Computed values

| compound | symmetry | experiment | method | result |
|---|---|---|---|---|
| Hf<sub>5</sub>Si<sub>3</sub> | P6<sub>3</sub>/mcm | - | r2SCAN meta-GGA | states at the Fermi level 0.36 per eV per atom |
| YbGa<sub>2</sub>Ge<sub>3</sub> | Cmc2<sub>1</sub> | - | r2SCAN meta-GGA | mean Bader charge (Yb) 1.41 e; mean Bader charge (Ga) 0.18 e; mean Bader charge (Ge) -0.59 e |
| FeNiPd<sub>4</sub> | C2/m | - | r2SCAN meta-GGA | mean Bader charge (Fe) 0.71 e; mean Bader charge (Ni) 0.18 e; mean Bader charge (Pd) -0.22 e |
| KCd2Zn2As2P | R-3m | - | r2SCAN meta-GGA | mean Bader charge (K) 0.78 e; mean Bader charge (Cd) 0.64 e; mean Bader charge (Zn) 0.51 e; mean Bader charge (As) -0.99 e; mean Bader charge (P) -1.08 e |
| Cu3Al | Pmmn | - | r2SCAN meta-GGA | interband ε2 (3 eV) 7.5; interband ε2 (5 eV) 7.0 |
| Sr<sub>2</sub>Pd<sub>3</sub>GaGe<sub>4</sub> | P-4m2 | - | r2SCAN meta-GGA | electrons per atom (filled shells, Pd 4d) 9.3; band centre from the Fermi level (filled shells, Pd 4d) -3.46 eV; electrons per atom (filled shells, Ga 4s) 1.1; band centre from the Fermi level (filled shells, Ga 4s) -6.80 eV; electrons per atom (filled shells, Ga 4p) 2.2; band centre from the Fermi level (filled shells, Ga 4p) -4.02 eV |
| Ta2Ni3Pt2 | C2/m | - | r2SCAN meta-GGA | mean interband ε2 from 800 to 2500 nm 25 |
| Rb<sub>2</sub>MnP<sub>2</sub>S<sub>6</sub> | P2<sub>1</sub>/c | - | r2SCAN+rVV10 | net moment 0.00 μB per atom |
| KSr2GaO4 | Cmcm | - | r2SCAN meta-GGA | distance to the next valence band 0.00 eV |
| Sr2Pd4Zn3Ge | P-4m2 | - | r2SCAN meta-GGA | nearest neighbours (Pd–Ge) 2.52 Å; nearest neighbours (Pd–Zn) 2.52 Å; nearest neighbours (Sr–Pd) 3.32 Å |
| C<sub>13</sub>H<sub>4</sub>F<sub>5</sub>N | P-1 | - | r2SCAN+rVV10 | electrons per atom (filled shells, F 2p) 5.2; band centre from the valence band top (filled shells, F 2p) -6.62 eV |
| La<sub>3</sub>InGe | Fmmm | - | r2SCAN meta-GGA | volume 30.2 Å³ per atom |
| BiV<sub>3</sub>O<sub>9</sub> | C222<sub>1</sub> | - | r2SCAN meta-GGA | mean Bader charge (Bi) 2.18 e; mean Bader charge (V) 2.28 e; mean Bader charge (O) -1.00 e |
| Ca<sub>8</sub>P<sub>2</sub>N<sub>3</sub> | C2/m | - | r2SCAN meta-GGA | mean Bader charge (Ca) 1.37 e; mean Bader charge (P) -2.20 e; mean Bader charge (N) -2.07 e |
| EuMoF<sub>6</sub> | R-3 | - | r2SCAN+U | plasma frequency 0.37 eV; rms Fermi velocity 0.53 ×10⁵ m/s; resistivity times mean free path 210 ×10⁻¹⁶ Ω m²; lowest plasma frequency 0.33 eV; highest plasma frequency 0.45 eV; resistivity times mean free path along best axis 154 ×10⁻¹⁶ Ω m² |
| C17H6F4I2N2O | P-1 | - | r2SCAN+rVV10 | field gradient Vzz (O) -17.0 ×10²¹ V/m²; field gradient's asymmetry (O) 0.28; quadrupole coupling size (O) 10.5 MHz; highest NQR line (O) 3.11 MHz |
| Ca<sub>2</sub>Pt<sub>2</sub>In<sub>3</sub>Sn | Cm | - | r2SCAN meta-GGA | shear modulus 38.2 GPa; Young's modulus 98.4 GPa; Poisson ratio 0.29; density 8.56 g/cm³; hydrostatic bulk modulus 76.4 GPa; universal anisotropy index 0.63 |
| Ti4AuSnC2 | P-6m2 | - | r2SCAN meta-GGA | interband ε2 (3 eV) 17; interband ε2 (5 eV) 12 |
| Ba<sub>2</sub>BiCoO<sub>6</sub> | I4/mmm | - | r2SCAN+U shifted to the HSE06 gap | refractive index at long wavelengths 2.52; electronic permittivity 6.35; refractive index at 589 nm 3.05; birefringence at long wavelengths 0.085; birefringence at 589 nm 0.494; onset of direct absorption at 1 per μm 1.53 eV |
| SrMgPd<sub>2</sub>In<sub>4</sub> | Amm2 | - | r2SCAN meta-GGA | interband ε2 (3 eV) 12; interband ε2 (5 eV) 4.2 |
| Sc<sub>2</sub>BiSe | R-3m | - | r2SCAN meta-GGA | resistivity times mean free path along worst axis 28.3 ×10⁻¹⁶ Ω m² |
| BaCuAl<sub>2</sub> | R3m | - | r2SCAN meta-GGA | electrons per atom (filled shells, Ba 5p) 6.0; band centre from the Fermi level (filled shells, Ba 5p) -13.90 eV; electrons per atom (filled shells, Cu 3d) 9.7; band centre from the Fermi level (filled shells, Cu 3d) -3.55 eV; electrons per atom (filled shells, Al 3p) 2.7; band centre from the Fermi level (filled shells, Al 3p) -2.64 eV |
| cotunnite-type calcium fluoride | - | CaF2 (Fm-3m): band gap 11.8 eV (indirect) | GW (G0W0 from r2SCAN) | calculated band gap 12.19 eV |
| CuTaO<sub>3</sub> | R-3 | - | r2SCAN shifted to the HSE06 gap | refractive index at long wavelengths 2.42; electronic permittivity 5.88; refractive index at 589 nm 2.62; birefringence at long wavelengths 0.181; birefringence at 589 nm 0.216; Abbe number 7.5 |